Calculated properties

AuPd₂Ca (P4/mmm) | r2SCAN | plasma frequency: 5.29 eV | RMS Fermi velocity: 8.12 ×10⁵ m/s | λ × ρ0: 15.3 ×10⁻¹⁶ Ω m² | ωp,min: 5.09 eV | max. plasma freq.: 5.67 eV | ρλ along the most favorable axis: 14.5 ×10⁻¹⁶ Ω m²
BiZn₃Sr₃ (P6₃/m) | r2SCAN | plasma frequency: 3.05 eV | RMS Fermi velocity: 5.39 ×10⁵ m/s | λ × ρ0: 30.4 ×10⁻¹⁶ Ω m² | ωp,min: 0.68 eV | max. plasma freq.: 5.20 eV | ρλ along the most favorable axis: 10.5 ×10⁻¹⁶ Ω m²
TaIr2 (C2/m) | r2SCAN | plasma frequency: 3.78 eV | RMS Fermi velocity: 3.68 ×10⁵ m/s | λ × ρ0: 14.3 ×10⁻¹⁶ Ω m² | ωp,min: 3.00 eV | max. plasma freq.: 4.16 eV | ρλ along the most favorable axis: 12.1 ×10⁻¹⁶ Ω m²
Cr₃Hf₂Si (P6₃/mmc) | r2SCAN | plasma frequency: 2.10 eV | RMS Fermi velocity: 1.76 ×10⁵ m/s | λ × ρ0: 21.7 ×10⁻¹⁶ Ω m² | ωp,min: 2.08 eV | max. plasma freq.: 2.14 eV | ρλ along the most favorable axis: 20.2 ×10⁻¹⁶ Ω m²
AlPtHo (Pnma) | r2SCAN | plasma frequency: 3.64 eV | RMS Fermi velocity: 4.78 ×10⁵ m/s | λ × ρ0: 19.6 ×10⁻¹⁶ Ω m² | ωp,min: 2.88 eV | max. plasma freq.: 3.97 eV | ρλ along the most favorable axis: 16.7 ×10⁻¹⁶ Ω m²
RhAl8 (I4/mmm) | r2SCAN | plasma frequency: 7.24 eV | RMS Fermi velocity: 7.85 ×10⁵ m/s | λ × ρ0: 8.16 ×10⁻¹⁶ Ω m² | ωp,min: 6.60 eV | max. plasma freq.: 8.37 eV | ρλ along the most favorable axis: 6.39 ×10⁻¹⁶ Ω m²
Pt₅RhMn₂ (Pbam) | r2SCAN | plasma frequency: 5.22 eV | RMS Fermi velocity: 4.70 ×10⁵ m/s | λ × ρ0: 9.23 ×10⁻¹⁶ Ω m² | ωp,min: 5.16 eV | max. plasma freq.: 5.27 eV | ρλ along the most favorable axis: 9.00 ×10⁻¹⁶ Ω m²
SrYAu2Ge2 (P-3m1) | r2SCAN | plasma frequency: 3.40 eV | RMS Fermi velocity: 3.75 ×10⁵ m/s | λ × ρ0: 21.7 ×10⁻¹⁶ Ω m² | ωp,min: 1.51 eV | max. plasma freq.: 4.03 eV | ρλ along the most favorable axis: 17.0 ×10⁻¹⁶ Ω m²
CuRhNi₂ (I4/mmm) | r2SCAN | plasma frequency: 5.37 eV | RMS Fermi velocity: 3.63 ×10⁵ m/s | λ × ρ0: 7.42 ×10⁻¹⁶ Ω m² | ωp,min: 4.35 eV | max. plasma freq.: 5.81 eV | ρλ along the most favorable axis: 6.24 ×10⁻¹⁶ Ω m²
Nb₄GeC₂ (Cmcm) | r2SCAN | plasma frequency: 3.26 eV | RMS Fermi velocity: 3.88 ×10⁵ m/s | λ × ρ0: 18.7 ×10⁻¹⁶ Ω m² | ωp,min: 2.88 eV | max. plasma freq.: 3.62 eV | ρλ along the most favorable axis: 15.4 ×10⁻¹⁶ Ω m²
InPdTi (Cmcm) | r2SCAN | plasma frequency: 2.71 eV | RMS Fermi velocity: 2.99 ×10⁵ m/s | λ × ρ0: 21.7 ×10⁻¹⁶ Ω m² | ωp,min: 2.14 eV | max. plasma freq.: 3.11 eV | ρλ along the most favorable axis: 18.1 ×10⁻¹⁶ Ω m²
Ti4V3Cr5 (Amm2) | r2SCAN | plasma frequency: 2.98 eV | RMS Fermi velocity: 2.12 ×10⁵ m/s | λ × ρ0: 13.5 ×10⁻¹⁶ Ω m² | ωp,min: 1.31 eV | max. plasma freq.: 3.57 eV | ρλ along the most favorable axis: 9.82 ×10⁻¹⁶ Ω m²
Fe₂Sc₃Ge₃ (Cmcm) | r2SCAN | plasma frequency: 1.89 eV | RMS Fermi velocity: 2.35 ×10⁵ m/s | λ × ρ0: 35.2 ×10⁻¹⁶ Ω m² | ωp,min: 0.86 eV | max. plasma freq.: 2.28 eV | ρλ along the most favorable axis: 25.3 ×10⁻¹⁶ Ω m²
NiCo₃La₂As₄ (P-4m2) | r2SCAN | plasma frequency: 3.41 eV | RMS Fermi velocity: 4.14 ×10⁵ m/s | λ × ρ0: 18.5 ×10⁻¹⁶ Ω m² | ωp,min: 1.42 eV | max. plasma freq.: 4.05 eV | ρλ along the most favorable axis: 13.1 ×10⁻¹⁶ Ω m²
Os₂Dy (P6₃/mmc) | r2SCAN | plasma frequency: 4.03 eV | RMS Fermi velocity: 3.26 ×10⁵ m/s | λ × ρ0: 10.6 ×10⁻¹⁶ Ω m² | ωp,min: 3.78 eV | max. plasma freq.: 4.50 eV | ρλ along the most favorable axis: 8.17 ×10⁻¹⁶ Ω m²
AlMoNbHf (F-43m) | r2SCAN | plasma frequency: 1.23 eV | RMS Fermi velocity: 3.46 ×10⁵ m/s | λ × ρ0: 126 ×10⁻¹⁶ Ω m²